DFT results

Task: estimate the r2SCAN+rVV10 shifted to the HSE06 gap result for orthorhombic antiperovskite Ba3GeO.
Answer: calculated onset above band gap 0.06 eV, onset of direct absorption at 10 per μm 1.18 eV, direct absorption at 589 nm 49 per μm and efficiency of an ideal solar cell 0.5 μm thick by direct absorption 17.9 %

Task: estimate the r2SCAN+rVV10 result for YScSb2 [R-3m].
Answer: permittivity at 633 nm (ε1) 8.1 and permittivity at 633 nm (ε2) 14

Task: estimate the r2SCAN meta-GGA result for La3SnO6 [Cmc2_1].
Answer: mean Bader basin volume (La) 18.8 Å³, mean Bader basin volume (Sn) 17.1 Å³ and mean Bader basin volume (O) 15.2 Å³

Task: estimate the r2SCAN meta-GGA result for HfPd4Al3 [R-3m].
Answer: plasma frequency 5.16 eV, rms Fermi velocity 5.87 ×10⁵ m/s, resistivity times mean free path 11.6 ×10⁻¹⁶ Ω m², lowest plasma frequency 5.04 eV, highest plasma frequency 5.21 eV and resistivity times mean free path along best axis 11.4 ×10⁻¹⁶ Ω m²

Q: What does r2SCAN meta-GGA give for Mg3Zr2In3 [Pmmm]?
A: The reflectance (450 nm) is 48 %, the reflectance (550 nm) is 52 %, the reflectance (633 nm) is 54 % and the reflectance (650 nm) is 53 %.

Q: What does r2SCAN+rVV10 give for C6H18O6OsP3S6 [C2/c]?
A: The formation energy is -0.51 eV/atom.

Q: What does r2SCAN meta-GGA give for LaRhCuGa2 [P4/nmm]?
A: The unscreened plasma energy of free electrons is 4.26 eV, the least unscreened plasma energy over polarisations is 3.83 eV, the lowest plasmon is 13.20 eV, the plasmonic quality −ε1/ε2 at 633 nm is 0.39, the sunlight absorbed by an opaque piece is 37 % and the daylight through a 10 nm film is 27 %.

Q: What does r2SCAN meta-GGA give for SrIrPtGe2 [P4/nmm]?
A: The calculated band gap with spin-orbit coupling is 0.00 eV.

Task: estimate the r2SCAN+rVV10 result for NbTeI3 [P2/c].
Answer: energy above hull 0.0 meV/atom, cohesive energy 3.28 eV/atom, density 5.59 g/cm³ and formation energy with spin-orbit coupling -0.543 eV/atom

Task: estimate the r2SCAN+U shifted to the HSE06 gap result for NaBaCe2(CO3)4F [P63/mmc].
Answer: refractive index at 589 nm (across c) 1.73 and refractive index at 589 nm (along c) 1.57

Q: What does r2SCAN+rVV10 give for Y3BiS6 [R-3]?
A: The distance to the next valence band is 0.43 eV.

Q: What does r2SCAN shifted to the HSE06 gap with spin–orbit coupling give for RbUTaO6 [Imma]?
A: The onset of direct absorption at 1 per μm is 3.48 eV, the calculated onset above band gap is 0.22 eV, the onset of direct absorption at 10 per μm is 4.37 eV, the direct absorption at 589 nm is 0.00 per μm and the efficiency of an ideal solar cell 0.5 μm thick by direct absorption is 1.2 %.

Task: estimate the r2SCAN meta-GGA result for scheelite-type sodium lanthanum tungstate [I-4].
Answer: shear modulus 30.8 GPa, Young's modulus 80.8 GPa, Poisson ratio 0.31, density 6.57 g/cm³, hydrostatic bulk modulus 71.2 GPa and universal anisotropy index 0.63

Q: What does HSE06 hybrid DFT give for ZnBeTe2 [P3m1]?
A: The calculated least direct gap is 2.79 eV, the calculated band gap with spin-orbit coupling is 2.21 eV and the calculated least direct gap with spin-orbit coupling is 2.47 eV.

Task: estimate the r2SCAN+rVV10 result for AgAuBi6 [R-3].
Answer: interband ε2 (3 eV) 13 and interband ε2 (5 eV) 3.8

Q: What does r2SCAN meta-GGA give for Ni5Ga3Sn2 [Cmcm]?
A: The formation energy is -0.30 eV/atom.

Task: estimate the HSE06 hybrid DFT result for FrPtP [P2_1/c].
Answer: calculated band gap with spin-orbit coupling 0.00 eV

Task: estimate the r2SCAN meta-GGA result for La2Rh4IrB4 [Fmmm].
Answer: states at the Fermi level per eV per atom of its element (La 5d) 0.56, states at the Fermi level per eV per atom of its element (La 4f) 0.10, states at the Fermi level per eV per atom of its element (Rh 4d) 0.27, states at the Fermi level per eV per atom of its element (Ir 5d) 0.39 and states at the Fermi level per eV per atom of its element (B 2p) 0.16

Q: What does r2SCAN+rVV10 give for RaThP2 [R-3m]?
A: The energy above hull is 0.0 meV/atom, the cohesive energy is 5.26 eV/atom, the density is 6.98 g/cm³ and the formation energy with spin-orbit coupling is -1.480 eV/atom.

Task: estimate the r2SCAN meta-GGA result for Y6Ga2Al [Immm].
Answer: interband ε2 (0.5 eV) 38, interband ε2 (0.75 eV) 40, interband ε2 (1 eV) 39, interband ε2 (1.25 eV) 34, interband ε2 (1.5 eV) 24 and interband ε2 (2 eV) 16

Task: estimate the r2SCAN meta-GGA result for Ti2TeSe [P21/c].
Answer: electrons per atom (filled shells, Se 4p) 4.6 and band centre from the Fermi level (filled shells, Se 4p) -4.79 eV

Task: estimate the r2SCAN shifted to the HSE06 gap with spin–orbit coupling result for Pb2P2O7 [P-1].
Answer: refractive index at long wavelengths 1.91, electronic permittivity 3.65, refractive index at 589 nm 1.95, birefringence at long wavelengths 0.026, birefringence at 589 nm 0.029 and Abbe number 32

Q: What does r2SCAN meta-GGA give for Sr2AgAu [Pmc2_1]?
A: The wavelength (dip in reflectance) is 490 nm and the reflectance (dip in reflectance) is 49 %.

Task: estimate the r2SCAN meta-GGA result for Sr2Rh3ZnSb4 [P-4m2].
Answer: mean Bader basin volume (Sr) 19.1 Å³, mean Bader basin volume (Rh) 22.7 Å³, mean Bader basin volume (Zn) 16.6 Å³ and mean Bader basin volume (Sb) 25.8 Å³

Task: estimate the r2SCAN meta-GGA result for Ag3F4 [I4/mmm].
Answer: plasma frequency 2.41 eV, rms Fermi velocity 2.39 ×10⁵ m/s, resistivity times mean free path 22.8 ×10⁻¹⁶ Ω m², lowest plasma frequency 2.38 eV, highest plasma frequency 2.46 eV and resistivity times mean free path along best axis 21.9 ×10⁻¹⁶ Ω m²

Q: What does r2SCAN+rVV10 give for Rb2TlHgCl5 [Cmcm]?
A: The electrons per atom (filled shells, Rb 4p) is 6.0, the band centre from the valence band top (filled shells, Rb 4p) is -9.79 eV, the electrons per atom (filled shells, Tl 6s) is 1.9, the band centre from the valence band top (filled shells, Tl 6s) is -3.64 eV, the electrons per atom (filled shells, Tl 6p) is 0.9 and the electrons per atom (filled shells, Hg 5d) is 10.

Q: What does r2SCAN+U shifted to the HSE06 gap give for rhombohedral cerium oxyfluoride?
A: The refractive index at 589 nm (across c) is 1.86 and the refractive index at 589 nm (along c) is 1.83.

Q: What does r2SCAN meta-GGA give for Sc4MnZn3 [P4/mmm]?
A: The interband ε2 (3 eV) is 11 and the interband ε2 (5 eV) is 8.0.

Q: What does r2SCAN+rVV10 give for KTlNbCl6 [P-31c]?
A: The other spins edge below the valence band top is 2.22 eV and the other spins edge above the conduction band bottom is 0.46 eV.

Task: estimate the r2SCAN meta-GGA result for Cu12Ga3Si [P4/mmm].
Answer: bulk modulus 153 GPa

Task: estimate the r2SCAN+rVV10 result for C22H8F8I4 [P-1].
Answer: mean Bader charge (C) 0.18 e, mean Bader charge (H) 0.07 e, mean Bader charge (I) 0.27 e and mean Bader charge (F) -0.68 e

Q: What does r2SCAN meta-GGA give for Y8As3PS4 [R-3m] (remark: metallic, and in good metals electrons carry most of the heat)?
A: The bulk over shear modulus is 1.49, the longitudinal sound speed is 5.80 km/s, the transverse sound speed is 3.45 km/s, the mean sound speed is 3.82 km/s, the Debye temperature is 402 K and the minimum lattice thermal conductivity is 0.88 W/(m K).